monoclinic Ti2PdNi in Pm, #6 was studied in rMS-RPBEl, where its density of states within about 0.2 eV of the Fermi energy equals 1.011 states/eV per atom and its average electron speed at the Fermi level equals 2.678 10⁵ m/s.
trigonal Al4In2N3As3 in P3m1, #156 (+3% shear strain between [0001] and [1-100]) was studied in r2SCAN meta-GGA, where its average nearest-neighbour interatomic distance equals 2.134 Å, its d_min(In–first shell) equals 2.176 Å and its d_max from In to its first coordination shell equals 2.208 Å.